cyclo[CCCCHCH] adsorbed on Ru(10-15) precovered with 8.9 O per nm², 1.35 nm² cell / rev-vdW-DF2 (remark: the layer rearranges into a higher form than its reference, and a lower one may exist; the search may have missed a lower arrangement of the layer) / shortest interfacial C–Ru bond, adsorbate C to surface Ru: 1.96 Å / maximum C-C bond length within the adsorbate: 1.48 Å / d_C–H of the adsorbed species: 1.09 Å
CH₃NCH₂ on Al/Ru-terminated RuAl(110) / rev-vdW-DF2 / shortest interfacial C–Ru bond, adsorbate C to surface Ru: 2.18 Å / shortest interfacial H–Ru bond, adsorbate H to surface Ru: 1.79 Å / shortest interfacial N–Al bond, adsorbate N to surface Al: 1.96 Å / shortest interfacial N–Ru bond, adsorbate N to surface Ru: 2.19 Å / maximum C–H bond distance in the adsorbate: 1.24 Å / maximum C–N bond distance in the adsorbate: 1.47 Å